1. pristine W(110), 1-octanethiol adsorbed, 1.48 nm² supercell: optB88-vdW//r2SCAN+rVV10 (remark: not checked against measurements) adsorption energy for molecular (undissociated) adsorption, negative if favourable -2.30 eV
2. pristine Cu(111), (cyclopentadienyl)tris(dimethylamido)hafnium adsorbed on a full inhibitor layer of hexanethiol (bound by HexSH → C6H13S* + ½ H2; 6.1 per nm²), 1.48 nm² supercell: optB88-vdW//r2SCAN+rVV10 (remark: not checked against measurements) adsorption energy for molecular (undissociated) adsorption, negative if favourable -0.66 eV
3. a-Al₂O₃ (7.2 OH/nm²), ethanethiol adsorbed, 1.11 nm² supercell: ωB97M-V//r2SCAN+rVV10 (remark: not checked against measurements; one patch of a glass that a learned potential made; the slab has a lower form) adsorption energy for molecular (undissociated) adsorption, negative if favourable -0.86 eV
4. amorphous HfO2 with 6.7 OH per nm², trichloro(cyclopentadienyl)hafnium adsorbed on a full inhibitor layer of bis(dimethylamino)dimethylsilane (bound by SiMe2(NMe2)2 + H* → SiC4H12N* + C2H7N; 1.7 per nm²), 1.19 nm² cell: HSE06-D3(BJ)//r2SCAN+rVV10 (remark: not checked against measurements; one patch of a glass that a learned potential made) adsorption energy for molecular (undissociated) adsorption, negative if favourable -0.75 eV